Computed values

[HSE06 hybrid DFT] monoclinic I3 Rb1 Zn1 [C2/m], (001) face, thickness t = 5.8 Å: VBM depth below vacuum = 6.74 eV
[HSE06 hybrid DFT] orthorhombic Ag1 Sc1 Se2 [P212121], (001) face, thickness t = 6.5 Å: VBM depth below vacuum = 6.72 eV
[vdW-DF3-opt2] monoclinic S1 Se1 Zr1 [P2/m], free-standing 2D crystal, 1 layer thick: VBM depth below vacuum = 6.03 eV
[v2-sregTM] monoclinic Nb1 O4 Rh1 [P2/c], (001) face, thickness t = 12.8 Å: VBM depth below vacuum = 5.88 eV